DFT results

| compound | system | method | remark | transition-state energy (relative to the separated reactants) [eV] | activation barrier (from the adsorbed state) [eV] |
|---|---|---|---|---|---|
| amorphous HfO<sub>2</sub> film surface with an areal OH density of 6.7/nm² | reaction [C4H7O2]* + Hf(NMe2)4 → NMe2* + [C4H7O2]Hf(NMe2)3* (Hf(NMe2)4 = tetrakis(dimethylamido)hafnium) at a full inhibitor layer of butanoic acid (bound by nPrCOOH + OH* → C4H7O2* + H2O; 5.0 per nm²), 1.19 nm² cell | rev-vdW-DF2//r2SCAN+rVV10 | not checked against measurements; from a constrained structure, not a true saddle; one patch of a glass that a learned potential made | 2.85 | 3.48 |